r²SCAN gives Sr2CaTi3Pd6Sb6 (Fdd2, no. 43) a net spin moment of 0.00 μ_B/atom.
r²SCAN gives SrN2 (I4/mmm, no. 139) a net spin moment of 0.00 μ_B/atom.
r²SCAN gives Cr2Al4SiB2 (Cmmm) a net spin moment of 0.00 μ_B/atom.
r²SCAN predicts that ZnW6O12 (R-3) has a net spin moment of 0.00 μ_B/atom.
r²SCAN gives Mg2Pt3O8 (C2/m, no. 12) a net spin moment of 0.00 μ_B/atom.
r²SCAN predicts that YGeSbTe4 (Cm, no. 8) has a net spin moment of 0.00 μ_B/atom.
r²SCAN predicts that LaPt2B2C (I4/mmm, no. 139) has a net spin moment of 0.00 μ_B/atom.
r²SCAN gives ScZrP2 (P63/mmc, no. 194) a net spin moment of 0.00 μ_B/atom.
PBE0 gives Lu2Zn5Hf5F36 (P-1, no. 2) a net spin moment of 0.00 μ_B/atom.
HSE06+D3 gives (As2)(S6)2(As4O6)2 (R-3m, no. 166) a net spin moment of 0.00 μ_B/atom.
r²SCAN+D4 predicts that GeSiAs2 (R3m, no. 160) has a net spin moment of 0.00 μ_B/atom.
r²SCAN gives CoMn2N3 (P-3m1, no. 164) (remark: the magnetic order is undecided) a net spin moment of 0.00 μ_B/atom.
r²SCAN gives Sn2Se3 (R-3, no. 148) a net spin moment of 0.00 μ_B/atom.
HSE06 gives Na2In2Mo9Se11 (C2/c, no. 15) a net spin moment of 0.00 μ_B/atom.
vdW-DF3-opt2 predicts that TaS3 (P21/m) has a net spin moment of 0.00 μ_B/atom.
r²SCAN gives LuZrHgIn5 (P4/mmm, no. 123) a net spin moment of 0.00 μ_B/atom.
r²SCAN predicts that LiBe2AlS4 (Pmn21, no. 31) has a net spin moment of 0.00 μ_B/atom.
HSE06 predicts that InGa5N6 (P31m, no. 157) has a net spin moment of 0.00 μ_B/atom.
r²SCAN predicts that triclinic RuP4 has a net spin moment of 0.00 μ_B/atom.
PBEsol gives MgHfNbN3 (Imm2) a net spin moment of 0.00 μ_B/atom.
r²SCAN+rVV10 predicts that Y6Bi5Te7 (C222, no. 21) has a net spin moment of 0.00 μ_B/atom.
PBEsol gives LiMgCoB6 (Pmma) a net spin moment of 0.00 μ_B/atom.
r²SCAN+rVV10 gives PbP2S6 (Fdd2, no. 43) a net spin moment of 0.00 μ_B/atom.
r²SCAN gives BaNd2BeO5 (I4/mcm) (remark: 4f moments left out) a net spin moment of 0.00 μ_B/atom.